First-principles data

At the DD-PBE0 on HSE06 geometries level, the Ca_Hf–C_O center in baddeleyite-type HfO2 (charge -1, spin 1/2, on the O site with 3 Hf at a mean 2.08 Å, about C1 symmetry, nucleus: Hf with 7 O at 2.04 to 2.23 Å, 3.11 Å from the atom with the most spin) shows a ∫(ρ↑ − ρ↓) dV over the atom's Voronoi cell of 0.010 electrons.
According to r²SCAN on HSE06 geometries, a Pt_Si center in 4H-SiC (P63mc, #186) (4H polytype, charge -2, spin 1, on the hexagonal site of Si, about C3v symmetry, nucleus: Si with 4 C at 1.82 to 1.91 Å, 3.1 Å from the atom with the most spin, mean of 3 alike) (remark: the ground state is unsure) has a ∫(ρ↑ − ρ↓) dV over the atom's Voronoi cell of 0.006 electrons.